Simulation summary

| compound | symmetry | system | method | remark | result |
|---|---|---|---|---|---|
| Ni3Si4 | R-3m | - | DFT-LDA | - | density of states N(E) averaged over approximately E_F ± 0.2 eV 0.311 states/eV per atom |
| In3Ga4Sb7 | I-4m2 | neutral Sb vacancy (site 2 of 4), 28-atom cell, from the pure elements | GGA-PBEsol | - | formation energy E_f 2.07 eV |
| PtAgCu2 | I4/mmm | - | MACE-MPA-0 (machine-learned potential) | - | formation enthalpy -0.04 eV per atom |
| orthorhombic LiAg4Cu | Amm2, No. 38 | - | r²SCAN | doubtful: the cell and its end members may not have kept one structure | formation energy referenced to the Amm2 phases of Ag5Cu and Li5Cu -57.19 meV/atom |